Computed values

| crystal | space group | system | method | remark | result |
|---|---|---|---|---|---|
| TiNbN$_{2}$ (titanium niobium nitride) | P6$_{3}$/mmc, #194 | (10$\bar{1}$0) slab | DFT-PBEsol | - | work function 3.54 eV |
| LiNbIr$_{8}$ intermetallic | Cm, #8 | - | DFT-r2SCAN | - | energy of formation -0.29 eV/atom |
| NiCu3Ga4Al4 | R3m | - | DFT-r2SCAN | - | energy of formation -0.22 eV/atom |
| FeW6O12 | R3 | - | DFT-r2SCAN | - | energy of formation -1.94 eV/atom |
| SbS2 | P-3m1 | - | r²SCAN+rVV10 | - | volume 23.5 Å³/atom |
| CuFeLiS$_{4}$Sn | Pc, #7 | - | DFT-r2SCAN | - | shear modulus 23 GPa; Young's modulus 60 GPa |
| K3Li4Lu7SnO16 | R3m | (0001) surface | DFT-r2SCAN | may be polar | surface energy 0.52 J/m2 |
| La3GaO6 | Cmc21 | - | first-order quasi-harmonic phonons in HSE06 (with r²SCAN's k-mesh correction) | - | volume at 300 K with vibrations by HSE06 15.92 Å³ per atom; share of the positive part of the expansion at 300 K that modes with a negative Grüneisen parameter cancel, by HSE06 0.00 % |